Calculated properties

With rVV10, we obtain for CO2 (P4_2/mnm) (at 6 gigapascals) an enthalpy relative to the Cmce phase of -2.970 meV/atom. With rVV10, we obtain for CSe2 (P4_2/mnm) (P = 0.5 GPa, starting from P41212) an enthalpy relative to the Cmce phase of 25.14 meV/atom.